Simulation summary

compound, space group, system, method, remark, result
MgZn5S3Te3, P3m1, "neutral Zn vacancy (site 2 of 5), 36-atom cell", DFT-r2SCAN, doubtful, total magnetization of the cell 0.313 μB; maximum site-projected spin moment 0.057 μB
(001) Li2GeF6 surface, "P4_2/mnm, tetragonal", 8.8 Å thick film, r2SCAN+rVV10, -, conduction band minimum below the vacuum level 1.45 eV
AuPd14Nb, "P4/mmm, tetragonal", "neutral antisite gold on the palladium sublattice (Au_Pd) (site 2 of 5), 32-atom supercell, elemental reference states", r2SCAN+SOC, -, formation energy E_f -0.28 eV
InV4C2As, "P-6m2, hexagonal", -, DFT-PBEsol, -, bulk modulus B0 189 GPa